DFT results

Formula & Space group & System & Theory & Remark & Result \\
\hline
BaBiK & F-43m & - & HSE06 & - & theoretical min. direct gap 1.730 eV; shear modulus (VRH average) 9.53 GPa; isotropic Young's modulus in the Voigt–Reuss–Hill (VRH) scheme 24.37 GPa; stiffness matrix element C11 33.82 GPa; stiffness matrix element C12 10.68 GPa; stiffness matrix element C44 8.36 GPa \\
LiBGeO4 & I-4 & +1% biaxial strain in the (110) plane & PBEsol+D3(BJ) & - & theoretical min. direct gap 5.008 eV \\
lutetium(III) sulfide & R-3m & - & HSE06+D3 & - & theoretical min. direct gap 3.602 eV; median optical excitation energy 7.128 eV \\
C3H3BrN2S3 & P21/m & (001) in-plane biaxial strain of -1% & HSE06+D3(BJ) & - & theoretical min. direct gap 2.317 eV \\
selenium(IV) oxide & Cc & - & rev-vdW-DF2 & doubtful: it relaxed to a cell whose proportions differ from the given one's by over 8% & theoretical min. direct gap 3.082 eV \\
PbRb2Se2 & Ibam & same cell size and shape as Rb2PbTe2 & HSE12 & - & theoretical min. direct gap 2.315 eV \\
monoclinic CaO5Si2 & - & - & M06 & - & theoretical min. direct gap 8.051 eV \\
SbN9 & R-3 & at 2 GPa & PBEsol+D3(BJ) & - & theoretical min. direct gap 2.636 eV \\
L-FMg2N & - & - & HSE06 & - & theoretical min. direct gap 3.707 eV \\
Nb2O6Pb & C2/c & - & evGW0@r2SCAN & - & theoretical min. direct gap 4.471 eV \\
BaCaPb & Pnma & under 3 GPa & r2SCAN & - & theoretical min. direct gap 0.477 eV \\
InN8ScY6 & P2/m & uniaxially strained by +0.8% along [100] & GW (G0W0@PBEsol) & - & theoretical min. direct gap 1.123 eV \\
CdHgS4Zn2 & I-4 & same cell size and shape as CdZn2HgSe4 & PBEsol & - & theoretical min. direct gap 0.603 eV \\
Mg2O6TiZr & P4/mmm & - & GW (G0W0@r2SCAN) & - & theoretical min. direct gap 2.171 eV \\
AlAuS2 & P42/m & - & TASK & - & theoretical min. direct gap 4.875 eV \\
HfO8Zr3 & P422 & - & DD-PBE0+SOC & - & theoretical min. direct gap 5.806 eV; median optical excitation energy 10.31 eV \\